DFT results

DD-PBE0 on HSE06 geometries gives a H interstitial defect paired with substitutional In on the Hf site (Hᵢ–In_{Hf}) in baddeleyite-type HfO₂ (charge +1, spin 1/2, about C1 symmetry, nucleus: O with 2 Hf at 2.07 to 2.11 Å and 1 O at 2.32 Å, with the most spin) an isotropic ¹⁷O hyperfine coupling a of -46.1 MHz, an axial ¹⁷O hyperfine coupling b (A∥ = a + 2b) of -96.2 MHz, a quadrupole coupling eQVzz/h of ¹⁷O of -11.4 MHz and a net spin on the atom (in its Voronoi cell) of 0.617 electrons.

HSE06 gives substitutional Sr on the Zr site paired with substitutional Ge on the Zr site (Sr_{Zr}–Ge_{Zr}) in monoclinic ZrO₂ (charge -1, spin 1/2, about C1 symmetry, nucleus: Zr with 7 O at 2.07 to 2.21 Å, 2.16 Å from the atom with the most spin) (remark: this charge is never the stable one) a net spin on the atom (in its Voronoi cell) of -0.006 electrons, a net s spin on the atom (in its PAW sphere) of -0.001 electrons and a net d spin on the atom (in its PAW sphere) of -0.004 electrons.

r²SCAN+rVV10 gives the band of the Si-O stretch of OH bonded to Si (mixed with the bend of OH bonded to Si; motion of the slab's own bonds; the lower in wavenumber of 2 such; one mode per cell) at the reacting site after the step O-H* + HfCl4 → O-HfCl3* + HCl on α-quartz SiO₂(0001) with 9.7 geminal SiOH/nm² (A_cell = 1.4 nm²) (remark: such values missed their lab check in r2SCAN+rVV10; the product may have lower forms; less sure, as it couples to atoms that were held) a harmonic wavenumber of 911 cm-1.

r²SCAN ΔSCF predicts that a Ga atom (with a share of the trapped electrons; neighbours O at 1.88, 1.95 and 1.97 Å; nearest metal Ga at 2.42 Å; 1.38 Å from the defect) at an O vacancy with one H 2.1 Å away (charge -1; as H on metal; the missing O was bonded to 3 Ga; the metals nearest to the vacant site are Ga at 1.4 Å, Ga at 1.6 Å, Ga at 2.2 Å, Ga at 3.2 Å and Ga at 3.6 Å) in amorphous Ga2O3 (remark: not checked against measurements; a learned potential made the glass; metals trap two of the electrons; without the cell's charged background, about 0.2 eV higher per unit of positive charge) has a core-level Ga 2p binding-energy shift (relative to its element's mean in the defect-free film) of -0.24 eV.

optB88-vdW//rev-vdW-DF2 predicts that CO₂* → CO* + O* on Ru(10-15) precovered with 8.9 × 10¹⁴ CO cm⁻² (lateral cell area: 1.35 nm²) (remark: the same calculation in rev-vdW-DF2 missed its lab check on clean surfaces' barriers; the layer rearranges into a higher form than its reference, and a lower one may exist; the search may have missed a lower arrangement of the layer) has an activation barrier from the adsorbed reactant of 0.71 eV, a reverse activation barrier from the separately adsorbed products of 1.03 eV and an energy of the transition state less that on the clean surface, both relative to the gas of 0.94 eV.

r²SCAN+rVV10 predicts that the band of the symmetric Mo-C stretch of CH2 bonded to C and three Mo (mixed with the skeletal bend at Mo bonded to C and 10 Mo; one mode per cell) at the reacting site after the step Et* → CH2=CH2* + H* (earlier: Et is adsorbed alone) on bare Mo(110) (1.1 nm² cell) (remark: not checked against measurements; the product may have lower forms) has an infrared intensity (per cell, field normal to the surface) of 0.0 km/mol.

PBEsol ΔSCF on r²SCAN+rVV10 geometries predicts that a surface Zn atom (bonded to 4 O; 2.6 Å below the adsorbate-free surface's top heavy atom) beside intact adsorbed HF on a-InGaZnO₄ with OH coverage of 6.9 nm⁻² (coverage = 0.86/nm2) (remark: its lab check passed, but had no case like this; one small patch, and a learned potential made the glass; the surface is metastable, as it has a lower form; its calibration, in a metal, may not carry over; at best metastable, as a reacted form is lower; a bond of the surface opens) has a core-level Zn 2p3/2 binding energy (from the vacuum level of the adsorbate-free surface, calibrated to one measured line) of 1025.94 eV.

r²SCAN ΔSCF on r²SCAN+rVV10 geometries gives an F atom (in F5Mo; bonded to Mo, and to 2 La of the surface; F-Mo 1.93 Å, F-surface La 2.84 to 2.87 Å; one of 2 alike) of reacted MoF6 (split into F5MoO (with O from the slab, on La) and F (on La)) on bare hexagonal La2O3(0001) (coverage 0.83 per nm²) (remark: not checked against measurements; other products may be lower; a little less sure, as it converged slowly) a core-level F 1s binding-energy shift (relative to F bonded to Mo in gaseous MoF6) of -2.26 eV and a final-state (screening) part of the F 1s shift (relative to F bonded to Mo in gaseous MoF6) of -1.04 eV.